Computed values

CaZnAsH (R-3m), point defect As_Zn⁰, calculated in a cell of 56 atoms
functional: r2SCAN meta-GGA
net spin moment of the cell: 1 μB
largest spin moment on one atom: 0.142 μB

Mg₂GeO₄ (Fddd), point defect v_Mg⁰, calculated in a cell of 28 atoms
functional: DFT (PBEsol)
net spin moment of the cell: 2 μB
largest spin moment on one atom: 0.230 μB

zinc titanium oxide Zn₂TiO₄ (P4₃22), point defect Mn_Zn (4-fold site), on 1 of 8 sublattice sites
functional: r2SCAN meta-GGA
net spin moment of the cell: 5 μB
largest spin moment on one atom: 4.140 μB

Sr₃SiO₅ (P4/ncc), point defect Ag_Sr (6-fold site), on 1 of 12 sublattice sites
functional: r²SCAN-L
net spin moment of the cell: 1 μB
largest spin moment on one atom: 0.356 μB

HfSnGe₂O₈ (Cmmm), point defect N_O (next to 2 Ge and 1 Hf), on 1 of 32 sublattice sites
functional: r²SCAN+D3(BJ)-ATM
net spin moment of the cell: 1 μB
largest spin moment on one atom: 0.734 μB

In2Ga4Te3S3, Sb substituting for Te (next to 1 Ga and 2 In) in a sheet, 16.7% Sb
functional: r²SCAN+D3(BJ)
remark: doubtful
net spin moment of the cell: 0.333 μB
largest spin moment on one atom: 0.046 μB

antifluorite Mg2Ge (Fm-3m), V substituting for Mg, 1 in 32
functional: r²SCAN+rVV10
net spin moment of the cell: 3 μB
largest spin moment on one atom: 2.474 μB

Cd₅ZnS₅Se (Cm), point defect As_S (site 1 of 5), 10% As doping
functional: DFT (PBEsol)
remark: doubtful
net spin moment of the cell: 0.222 μB
largest spin moment on one atom: 0.062 μB

yttrium silver hafnium sulfide YAgHfS₄ (Imma), point defect Ta_Hf, 12.5% Ta doping
functional: r²SCAN+D3(BJ)-ATM
net spin moment of the cell: 1 μB
largest spin moment on one atom: 0.478 μB

rhombohedral ScCuO₂, point defect Bi_Cu, on 1 of 7 sublattice sites
functional: PBEsol+U
net spin moment of the cell: 2 μB

beta-Ge3N4 (P63/m), Sc substituting for Ge, 1 in 12
functional: DFT (PBEsol)
remark: doubtful: the moment doesn't fit the electron count, so bands are partly filled on this k-mesh
net spin moment of the cell: 0.837 μB
largest spin moment on one atom: 0.165 μB

Tl2MoO4 (C2), Pb substituting for Tl (6-fold site), 1 in 8
functional: r2SCAN meta-GGA
net spin moment of the cell: 1 μB
largest spin moment on one atom: 0.143 μB

lanthanum zirconium oxide La₂Zr₂O₇ (Fd-3m), point defect Fe_Zr, on 1 of 8 sublattice sites
functional: DFT (PBEsol)
net spin moment of the cell: 4 μB
largest spin moment on one atom: 3.091 μB

chalcopyrite ZnSnP₂ (I-42d), point defect Hf_Zn, on 1 of 8 sublattice sites
functional: DFT-LDA
remark: doubtful: the moment doesn't fit the electron count, so bands are partly filled on this k-mesh
net spin moment of the cell: 0.513 μB
largest spin moment on one atom: 0.173 μB

sulphotsumoite (Bi₃Te₂S), point defect Nb_Bi (next to 3 S), on 1 of 18 sublattice sites
functional: r²SCAN+rVV10
net spin moment of the cell: 2.01 μB
largest spin moment on one atom: 0.937 μB

K2WO3S (P-1), Sb substituting for S, 1 in 4
functional: MVS
net spin moment of the cell: 1.008 μB
largest spin moment on one atom: 0.331 μB

magnesium gallium aluminum nitride Mg₃GaAlN₄ (Cc), point defect v_Ga⁰, calculated in a cell of 36 atoms
functional: r2SCAN meta-GGA
remark: doubtful
net spin moment of the cell: 3 μB

zinc gallium selenide Zn₃Ga₂Se₆ (R3), point defect v_Ga⁰ (site 2 of 2), calculated in a cell of 44 atoms
functional: DFT-LDA
remark: doubtful: the moment doesn't fit the electron count, so bands are partly filled on this k-mesh
net spin moment of the cell: 1.304 μB
largest spin moment on one atom: 0.144 μB

epsilon-FeSi (P213), P substituting for Si, 1 in 16
functional: DFT (PBEsol)
net spin moment of the cell: 1 μB
largest spin moment on one atom: 0.091 μB

Nb2CoNi3 (P63/mmc), Fe substituting for Co, 1 in 6
functional: r²SCAN+rVV10
remark: doubtful
net spin moment of the cell: 26.19 μB

zinc-blende ZnS (F-43m), point defect Ag_Zn, on 1 of 27 sublattice sites
functional: DD-RSH-CAM
remark: doubtful
net spin moment of the cell: 1 μB

wurtzite MgSe (P63mc), Bi substituting for Se, 1 in 36
functional: SOGGA
net spin moment of the cell: 1.004 μB
largest spin moment on one atom: 0.311 μB

manganese vanadium zirconium oxide MnV₂ZrO₆ (R3), point defect Mg_V (site 1 of 2), on 1 of 8 sublattice sites
functional: DFT (PBEsol)
net spin moment of the cell: 7 μB
largest spin moment on one atom: 4.028 μB

ZnGaAlS4 (I-4), Cu substituting for Zn, 1 in 5
functional: DFT (PBEsol)
net spin moment of the cell: 0.947 μB
largest spin moment on one atom: 0.291 μB

CoPO4 (Pnma), As substituting for P, 12.5% As
functional: AM05+U
remark: not the ground state
net spin moment of the cell: 32.01 μB
largest spin moment on one atom: 3.221 μB

Lu₂SiO₅ (P2₁/c), point defect Nb_Lu (site 2 of 2), on 1 of 8 sublattice sites
functional: r²SCAN+D3(BJ)
net spin moment of the cell: 2 μB
largest spin moment on one atom: 1.159 μB

magnesium hafnium oxide Mg₂HfO₄ (I4₁/amd), point defect Mg_Hf⁰, calculated in a cell of 28 atoms
functional: DFT (PBEsol)
net spin moment of the cell: 1.999 μB
largest spin moment on one atom: 0.297 μB

sodium silver aluminum fluoride NaAg₂AlF₆ (R-3), point defect Hᵢ⁰, calculated in a cell of 30 atoms
functional: DFT (PBEsol)
net spin moment of the cell: 0.998 μB
largest spin moment on one atom: 0.187 μB

In2Ga2P3As (Pm), Ge substituting for In (site 1 of 4), 1 in 8
functional: r2SCAN meta-GGA
remark: doubtful
net spin moment of the cell: 0.185 μB
largest spin moment on one atom: 0.032 μB

lanthanum yttrium sulfide LaYS₃ (P2₁/m), point defect As_S (5-fold site), on 1 of 24 sublattice sites
functional: optB88-vdW
net spin moment of the cell: 0.998 μB

wurtzite-derived MnGeN₂, point defect Sb_Ge, on 1 of 8 sublattice sites
functional: DFT (PBEsol)
net spin moment of the cell: 0.969 μB
largest spin moment on one atom: 3.651 μB

lanthanum bismuth aluminum oxide LaBiAl₂O₆ (Imm2), point defect Si_Bi, on 1 of 4 sublattice sites
functional: DFT (PBEsol)
net spin moment of the cell: 1 μB